Simulation summary

α-quartz SiO2 in P3221 was studied in DFT (PBEsol), where its ΔE (vs. C2221 phase) equals -0.640 meV/atom.